First-principles data

Within ωB97M-V//ωB97X-D3(BJ), the gas-phase dissociative ionization e⁻ + Si(iPr)Cl2 → Si(iPr)Cl + Cl⁺ + 2 e⁻ (remark: not checked against measurements) is found to have a thermochemical threshold at 0 K of 16.30 eV.
the gas-phase dissociative electron attachment e⁻ + SiMe2Br → SiMe2 + Br⁻ was studied in PBE0-D3(BJ)//ωB97X-D3(BJ) (remark: not checked against measurements), where its thermochemical threshold at 0 K equals 0.05 eV.
Within r²SCAN-D4//ωB97X-D3(BJ), the gas-phase dissociative ionization e⁻ + SiMe2(SiH3) → SiMe(SiH3)⁺ + CH3 + 2 e⁻ (remark: not checked against measurements) is found to have a thermochemical threshold at 0 K of 10.43 eV.
the gas-phase dissociative ionization e⁻ + ZnEt2(AsH3) → ZnEt(AsH3) + C2H5⁺ + 2 e⁻ was studied in r²SCAN-D4//ωB97X-D3(BJ) (remark: not checked against measurements), where its thermochemical threshold at 0 K equals 10.85 eV.
the gas-phase dissociative electron attachment e⁻ + EtC≡CEt → CH3CH2CC⁻ + C2H5 (parent molecule: 3-hexyne) was studied in PBE0-D3(BJ)//ωB97X-D3(BJ) (remark: not checked against measurements), where its thermochemical threshold at 0 K equals 2.57 eV.
the gas-phase dissociative ionization e⁻ + Cu(CNMe) → Cu + CNMe⁺ + 2 e⁻ (CNMe: methyl isocyanide) was studied in r²SCAN-D4//ωB97X-D3(BJ) (remark: not checked against measurements), where its thermochemical threshold at 0 K equals 12.20 eV.
Within PBE0-D3(BJ)//ωB97X-D3(BJ), the gas-phase ion-pair formation e⁻ + SnMe3(SMe) → SnMe3⁺ + SMe⁻ + e⁻ (remark: not checked against measurements) is found to have a thermochemical threshold at 0 K of 7.63 eV.
the electron-induced cleavage of a free SiH(NH2)2 molecule into neutral SiH(NH2), the NH2⁺ fragment ion and 2 outgoing electrons was studied in ωB97M-V//ωB97X-D3(BJ) (remark: not checked against measurements), where its thermochemical threshold at 0 K equals 13.77 eV.
the gas-phase ion-pair formation e⁻ + Rh(thd)(CO)2 → Rh(CO)2⁻ + thd⁺ (rearranged) + e⁻ (thd: 2,2,6,6-tetramethyl-3,5-heptanedionato) was studied in r²SCAN-D4//ωB97X-D3(BJ) (remark: not checked against measurements), where its thermochemical threshold at 0 K equals 8.17 eV.
Within ωB97M-V//ωB97X-D3(BJ), the gas-phase DEA reaction TiH4 + e⁻ → TiH3⁻ + H (remark: not checked against measurements) is found to have a thermochemical threshold at 0 K of 1.05 eV.
the gas-phase ion-pair formation e⁻ + Si(OH)(OEt)3 → Si(OEt)3⁺ + OH⁻ + e⁻ was studied in ωB97M-V//ωB97X-D3(BJ) (remark: not checked against measurements), where its thermochemical threshold at 0 K equals 9.92 eV.
Within PBE0-D3(BJ)//ωB97X-D3(BJ), the gas-phase dissociative electron attachment e⁻ + Ni(EtCp)2 → Ni(EtCp)⁻ + EtCp (remark: not checked against measurements; a ground state's spin is unsure) is found to have a thermochemical threshold at 0 K of 2.79 eV.